[LAK] La_Hf in a stack of (010)-oriented m-HfO2 between (001)-oriented TiN electrodes with an O excess of 3.7 nm⁻², 2.8 Å from the electrode surface plane at interface 1, coordinated by 6 O, 9.4×10¹³ cm⁻² (remark: one site in one model): electrons donated by the defect to the electrode (Bader) = -0.27, Bader charge of the La atom = 2.17 e